Within ωB97M-V/SMD//B3LYP-D4, the second reaction intermediate for cleavage of the Si–N bond in Si(OH)3-NHSiH3 (silicon nitride cluster model) by HF2⁻ in aqueous solution (no further explicit waters, etchant at 1 mol/L, associative path; at this point: adduct) is found to have a Si-N Wiberg bond order (bond to the leaving group) of 0.40, an intrinsic atomic orbital charge on the central Si of 1.90 e, an intrinsic atomic orbital charge on the leaving N of -0.97 e and a Si-F Wiberg bond order (new bond) of 0.50.

Within ωB97M-V/SMD//B3LYP-D4, the first transition state in aqueous cleavage of the Si-N bond of Si(NH2)2(OH)-NH2 (cluster model of silicon nitride) by HF with HCl (3 further explicit waters, etchant at 1 mol/L, its parts already together, associative path; at this point: Si-O forms) is found to have a Si-N Wiberg bond order (bond to the leaving group) of 0.57, an intrinsic atomic orbital charge on the central Si of 1.85 e, an intrinsic atomic orbital charge on the leaving N of -0.80 e and a Si-O Wiberg bond order (forming bond) of 0.06.

the third saddle point on the path by which the H2F3⁻ anion cleaves the Si–N bond of the silicon nitride model compound Si(NHSiH3)(NH2)2-NHSiH3 in water (3 further explicit waters, etchant at 1 mol/L, associative path; at this point: Si-F forms) was studied in ωB97M-V/SMD//B3LYP-D4, where its Si-N Wiberg bond order (bond to the leaving group) equals 0.69, its intrinsic atomic orbital charge on the central Si equals 1.77 e, its intrinsic atomic orbital charge on the leaving N equals -1.18 e and its Si-F Wiberg bond order (forming bond) equals 0.10.

the fourth transition state in the aqueous cleavage of the Si-N bond of SiF3-N(SiH3)2 (a cluster model of silicon nitride) by acid hydrolysis with H3O⁺ (6 further explicit waters, etchant at 1 mol/L, associative path; at this point: Si-N breaks) was studied in ωB97M-V/SMD//B3LYP-D4, where its Si-N Wiberg bond order (bond to the leaving group) equals 0.19, its intrinsic atomic orbital charge on the central Si equals 2.06 e and its intrinsic atomic orbital charge on the leaving N equals -1.14 e.

TS3 of the aqueous Si(NH2)(OH)2-NHSiH3 + H2O reaction assisted by NH3 (Si–N cleavage, cluster model of SiN_x) (3 further explicit waters, etchant at 1 mol/L, associative path; at this point: H transfer) was studied in ωB97M-V/SMD//B3LYP-D4, where its Si-N Wiberg bond order (bond to the leaving group) equals 0.52, its intrinsic atomic orbital charge on the central Si equals 1.82 e and its intrinsic atomic orbital charge on the leaving N equals -1.04 e.

Within ωB97M-V/SMD//B3LYP-D4, the sixth transition state in the aqueous cleavage of the Si-N bond of Si(NH2)3-N(CH3)SiH3 (a cluster model of SiCN) by HF with H3O⁺ (3 further explicit waters, etchant at 1 mol/L, its parts already together, associative path; at this point: H transfer) is found to have a Si-N Wiberg bond order (bond to the leaving group) of 0.46, an intrinsic atomic orbital charge on the central Si of 1.76 e and an intrinsic atomic orbital charge on the leaving N of -0.78 e.

the fifth intermediate in the aqueous cleavage of the Si-N bond of Si(NH2)(OH)2-NHSiH3 (a cluster model of silicon nitride) by HF with H3PO4 (3 further explicit waters, etchant at 1 mol/L, its parts already together, associative path; at this point: adduct) was studied in ωB97M-V/SMD//B3LYP-D4, where its Si-N Wiberg bond order (bond to the leaving group) equals 0.48, its intrinsic atomic orbital charge on the central Si equals 1.88 e, its intrinsic atomic orbital charge on the leaving N equals -0.94 e and its Si-F Wiberg bond order (new bond) equals 0.57.

the fourth intermediate in the aqueous cleavage of the Si-N bond of Si(NH2)2(OH)-NHSiH3 (a cluster model of silicon nitride) by water (6 further explicit waters, in pure water, associative path; at this point: adduct) was studied in ωB97M-V/SMD//B3LYP-D4, where its Si-N Wiberg bond order (bond to the leaving group) equals 0.45, its intrinsic atomic orbital charge on the central Si equals 1.77 e and its intrinsic atomic orbital charge on the leaving N equals -0.93 e.

Within ωB97M-V/SMD//B3LYP-D4, intermediate 2 for water attack cleaving the Si–N bond of Si(OH)3–NHSiH3, a cluster model of silicon nitride, in aqueous solution (4 further explicit waters, in pure water, associative path; at this point: adduct) is found to have a Si-N Wiberg bond order (bond to the leaving group) of 0.42, an intrinsic atomic orbital charge on the central Si of 1.85 e and an intrinsic atomic orbital charge on the leaving N of -0.94 e.

Within ωB97M-V/SMD//B3LYP-D4, the third transition state in the aqueous cleavage of the Si-N bond of Si(OH)2F-NHSiH3 (a cluster model of silicon nitride) by HF2⁻ with NH4⁺ (3 further explicit waters, etchant at 1 mol/L, its parts already together, associative path; at this point: Si-N breaks) is found to have a Si-N Wiberg bond order (bond to the leaving group) of 0.23, an intrinsic atomic orbital charge on the central Si of 1.98 e and an intrinsic atomic orbital charge on the leaving N of -0.97 e.

the second intermediate (IM2) in the aqueous-phase, NH3-promoted hydrolysis of the Si-N bond of silicon nitride modeled as the cluster Si(NH2)F2-NHSiH3 (3 further explicit waters, etchant at 1 mol/L, associative path; at this point: adduct) was studied in ωB97M-V/SMD//B3LYP-D4, where its Si-N Wiberg bond order (bond to the leaving group) equals 0.77, its intrinsic atomic orbital charge on the central Si equals 1.90 e, its intrinsic atomic orbital charge on the leaving N equals -1.19 e and its Si-O Wiberg bond order (new bond) equals 0.73.

Within ωB97M-V/SMD//B3LYP-D4, the third transition state of NH3 attack on the silicon nitride model cluster Si(NHSiH3)3-NH2 in aqueous solution (Si–N cleavage pathway) (3 further explicit waters, etchant at 1 mol/L, associative path; at this point: Si-N forms) is found to have a Si-N Wiberg bond order (bond to the leaving group) of 0.41, an intrinsic atomic orbital charge on the central Si of 1.70 e, an intrinsic atomic orbital charge on the leaving N of -0.74 e and a Si-N Wiberg bond order (forming bond) of 0.12.

INT1 for aqueous H3PO4/H3O⁺ cleavage of the Si-N bond in Si(NH2)(OH)2-NHSiH3, a silicon nitride cluster model (3 further explicit waters, etchant at 1 mol/L, its parts already together, associative path; at this point: adduct) was studied in ωB97M-V/SMD//B3LYP-D4, where its Si-N Wiberg bond order (bond to the leaving group) equals 0.79, its intrinsic atomic orbital charge on the central Si equals 1.81 e and its intrinsic atomic orbital charge on the leaving N equals -1.18 e.

the second transition state in the aqueous cleavage of the Si-N bond of Si(NH2)2-NH in the ring Si(NH2)2NH(SiH2NH)3 (a cluster model of silicon nitride) by water (helped by H3PO4) (3 further explicit waters, etchant at 1 mol/L, associative path; at this point: 2 H transfers) was studied in ωB97M-V/SMD//B3LYP-D4, where its Si-N Wiberg bond order (bond to the leaving group) equals 0.73, its intrinsic atomic orbital charge on the central Si equals 1.72 e and its intrinsic atomic orbital charge on the leaving N equals -1.19 e.

the fifth transition state in the aqueous cleavage of the Si-N bond of Si(NH2)2(OH)-N(SiH3)2 (a cluster model of silicon nitride) by HF with H3PO4 (3 further explicit waters, etchant at 1 mol/L, its parts already together, associative path; at this point: Si-O forms) was studied in ωB97M-V/SMD//B3LYP-D4, where its Si-N Wiberg bond order (bond to the leaving group) equals 0.69, its intrinsic atomic orbital charge on the central Si equals 1.82 e, its intrinsic atomic orbital charge on the leaving N equals -1.34 e and its Si-O Wiberg bond order (forming bond) equals 0.11.

the second transition state in the aqueous cleavage of the Si-N bond of SiF3-NHSiH3 (a cluster model of silicon nitride) by HF2⁻ (2 further explicit waters, etchant at 1 mol/L, associative path; at this point: H transfer) was studied in ωB97M-V/SMD//B3LYP-D4, where its Si-N Wiberg bond order (bond to the leaving group) equals 0.61, its intrinsic atomic orbital charge on the central Si equals 2.04 e and its intrinsic atomic orbital charge on the leaving N equals -1.07 e.

the second intermediate species in Si–N bond rupture via H3PO4 attack on SiF3-N(SiH3)2 (a molecular model of silicon nitride) in water (1 further explicit water, etchant at 1 mol/L, associative path; at this point: adduct) was studied in ωB97M-V/SMD//B3LYP-D4, where its Si-N Wiberg bond order (bond to the leaving group) equals 0.44, its intrinsic atomic orbital charge on the central Si equals 2.02 e, its intrinsic atomic orbital charge on the leaving N equals -1.10 e and its Si-O Wiberg bond order (new bond) equals 0.63.

Within ωB97M-V/SMD//B3LYP-D4, the third transition state in the aqueous cleavage of the Si-N bond of Si(OH)3-N(SiH3)2 (a cluster model of silicon nitride) by H2O2 (keeping its O-O bond) (3 further explicit waters, etchant at 1 mol/L, associative path; at this point: Si-N breaks) is found to have a Si-N Wiberg bond order (bond to the leaving group) of 0.20, an intrinsic atomic orbital charge on the central Si of 1.88 e and an intrinsic atomic orbital charge on the leaving N of -1.14 e.

Within ωB97M-V/SMD//B3LYP-D4, the second transition state in the aqueous cleavage of the Si-N bond of Si(NH2)2(OH)-N(SiH3)2 (a cluster model of silicon nitride) by F⁻ with NH4⁺ (3 further explicit waters, etchant at 1 mol/L, its parts already together, associative path; at this point: H transfer) is found to have a Si-N Wiberg bond order (bond to the leaving group) of 0.67, an intrinsic atomic orbital charge on the central Si of 1.83 e and an intrinsic atomic orbital charge on the leaving N of -1.34 e.

the second transition state in the aqueous cleavage of the Si-N bond of Si(NH2)2(OH)-NHSiH3 (a cluster model of silicon nitride) by water (6 further explicit waters, in pure water, associative path; at this point: H transfer) was studied in ωB97M-V/SMD//B3LYP-D4, where its Si-N Wiberg bond order (bond to the leaving group) equals 0.75, its intrinsic atomic orbital charge on the central Si equals 1.75 e and its intrinsic atomic orbital charge on the leaving N equals -1.19 e.

the second transition state in the aqueous cleavage of the Si-N bond of Si(CH2SiH3)(OH)2-NHSiH3 (a cluster model of SiCN) by two HF (3 further explicit waters, etchant at 1 mol/L, its parts already together, associative path; at this point: Si-N breaks) was studied in ωB97M-V/SMD//B3LYP-D4, where its Si-N Wiberg bond order (bond to the leaving group) equals 0.19, its intrinsic atomic orbital charge on the central Si equals 1.84 e and its intrinsic atomic orbital charge on the leaving N equals -0.98 e.

Within ωB97M-V/SMD//B3LYP-D4, the first intermediate in the aqueous cleavage of the Si-N bond of SiCl(OH)2-NHSiH3 (a cluster model of nitride with leftover Cl) by F⁻ with NH4⁺ (3 further explicit waters, etchant at 1 mol/L, its parts already together, associative path; at this point: adduct) is found to have a Si-N Wiberg bond order (bond to the leaving group) of 0.74, an intrinsic atomic orbital charge on the central Si of 1.80 e, an intrinsic atomic orbital charge on the leaving N of -1.19 e and a Si-F Wiberg bond order (new bond) of 0.49.

Within ωB97M-V/SMD//B3LYP-D4, the intermediate in the aqueous cleavage of the Si-N bond of Si(NH2)2F-N(SiH3)2 (a cluster model of silicon nitride) by OH⁻ with N(CH3)4⁺ (3 further explicit waters, etchant at 1 mol/L, its parts already together, associative path; at this point: adduct) is found to have a Si-N Wiberg bond order (bond to the leaving group) of 0.66, an intrinsic atomic orbital charge on the central Si of 1.77 e, an intrinsic atomic orbital charge on the leaving N of -1.32 e and a Si-O Wiberg bond order (new bond) of 0.53.

Within ωB97M-V/SMD//B3LYP-D4, the third intermediate in the aqueous cleavage of the Si-N bond of Si(OSiH3)2(NH2)-NHSiH3 (a cluster model of silicon oxynitride) by F⁻ with NH4⁺ (3 further explicit waters, etchant at 1 mol/L, its parts already together, associative path; at this point: adduct) is found to have a Si-N Wiberg bond order (bond to the leaving group) of 0.65, an intrinsic atomic orbital charge on the central Si of 1.79 e, an intrinsic atomic orbital charge on the leaving N of -1.17 e and a Si-F Wiberg bond order (new bond) of 0.47.